When electrons in Ba(OCN)I [Pnma] is calculated with r²SCAN+SOC, the Seebeck coefficient at 900 K and a carrier concentration of 1e+18 cm⁻³ is -675 uV/K, the Seebeck coefficient at 900 K and a carrier concentration of 1e+19 cm⁻³ is -478 uV/K, the Seebeck coefficient at 900 K and a carrier concentration of 1e+20 cm⁻³ is -288 uV/K and the Seebeck coefficient at 900 K and a carrier concentration of 1e+21 cm⁻³ is -137 uV/K.
We ran HSE06+SOC on positive charge carriers (holes) in tetragonal BaSr3Sb2O [I4mm] and found that its Seebeck coefficient at 900 K and a carrier concentration of 1e+18 cm⁻³ is 560 uV/K, its Seebeck coefficient at 900 K and a carrier concentration of 1e+19 cm⁻³ is 366 uV/K, its Seebeck coefficient at 900 K and a carrier concentration of 1e+20 cm⁻³ is 181 uV/K and its Seebeck coefficient at 900 K and a carrier concentration of 1e+21 cm⁻³ is 68 uV/K.
We ran HSE06+SOC on conduction electrons in trigonal Tl2TiF6 [P-3m1] (remark: The electrons are so heavy that they may hop rather than move in bands, which the calculation assumes) and found that its Seebeck coefficient at 900 K and a carrier concentration of 1e+18 cm⁻³ is -903 uV/K, its Seebeck coefficient at 900 K and a carrier concentration of 1e+19 cm⁻³ is -704 uV/K, its Seebeck coefficient at 900 K and a carrier concentration of 1e+20 cm⁻³ is -506 uV/K and its Seebeck coefficient at 900 K and a carrier concentration of 1e+21 cm⁻³ is -306 uV/K.
When positive charge carriers (holes) in trigonal WMo2Te2Se4 [P3m1] is calculated with r²SCAN+SOC (remark: The undoped crystal's own electrons and holes change the coefficient by 10 μV/K or more up to 10¹⁹ per cm³ at 600 K and up to 10²⁰ at 900 K, and the second set's often at heavier doping and lower temperature too. Those values, of which some even have their sign reversed, hang on the gap, and on giving electrons and holes the same relaxation time. r2SCAN usually makes a gap too narrow. HSE06 gives these bands a gap of 0.69 eV), the Seebeck coefficient at 900 K and a carrier concentration of 1e+18 cm⁻³ is -122 uV/K, the Seebeck coefficient at 900 K and a carrier concentration of 1e+19 cm⁻³ is 82 uV/K, the Seebeck coefficient at 900 K and a carrier concentration of 1e+20 cm⁻³ is 302 uV/K and the Seebeck coefficient at 900 K and a carrier concentration of 1e+21 cm⁻³ is 131 uV/K.
We ran r²SCAN+SOC on conduction electrons in rhombohedral Nb2Ru3Sn2 [R3m] (remark: The undoped crystal's own electrons and holes change the coefficient by 10 μV/K or more up to 10¹⁸ per cm³ at 300 K, up to 10¹⁹ at 600 K and up to 10²⁰ at 900 K, and the second set's often at heavier doping and lower temperature too. Those values hang on the gap, and on giving electrons and holes the same relaxation time. HSE06 gives these bands a gap of 0.69 eV) and found that its Seebeck coefficient at 900 K and a carrier concentration of 1e+18 cm⁻³ is -75 uV/K, its Seebeck coefficient at 900 K and a carrier concentration of 1e+19 cm⁻³ is -108 uV/K, its Seebeck coefficient at 900 K and a carrier concentration of 1e+20 cm⁻³ is -182 uV/K and its Seebeck coefficient at 900 K and a carrier concentration of 1e+21 cm⁻³ is -71 uV/K.
When electrons in MgHgSn2As4 [I-4] is calculated with HSE06+SOC, the Seebeck coefficient at 900 K and a carrier concentration of 1e+18 cm⁻³ is -199 uV/K and the Seebeck coefficient at 900 K and a carrier concentration of 1e+19 cm⁻³ is -112 uV/K.
When positive charge carriers (holes) in triclinic NH4Ge3O4(BO4) [P-1] is calculated with r²SCAN+SOC (remark: The holes are so heavy that they may hop rather than move in bands, which the calculation assumes), the Seebeck coefficient at 900 K and a carrier concentration of 1e+18 cm⁻³ is 794 uV/K, the Seebeck coefficient at 900 K and a carrier concentration of 1e+19 cm⁻³ is 596 uV/K, the Seebeck coefficient at 900 K and a carrier concentration of 1e+20 cm⁻³ is 397 uV/K and the Seebeck coefficient at 900 K and a carrier concentration of 1e+21 cm⁻³ is 194 uV/K.
When holes in Ag2GeO3 [Cmc21] is calculated with r²SCAN+SOC (remark: The undoped crystal's own electrons and holes change the coefficient by 10 μV/K or more up to 10¹⁸ per cm³ at 300 K, up to 10²⁰ at 600 K and up to 10²⁰ at 900 K, and the second set's often at heavier doping and lower temperature too. Those values, of which some even have their sign reversed, hang on the gap, and on giving electrons and holes the same relaxation time. r2SCAN usually makes a gap too narrow. HSE06 gives these bands a gap of 1.18 eV), the Seebeck coefficient at 900 K and a carrier concentration of 1e+18 cm⁻³ is -148 uV/K, the Seebeck coefficient at 900 K and a carrier concentration of 1e+19 cm⁻³ is -139 uV/K, the Seebeck coefficient at 900 K and a carrier concentration of 1e+20 cm⁻³ is 47 uV/K and the Seebeck coefficient at 900 K and a carrier concentration of 1e+21 cm⁻³ is 218 uV/K.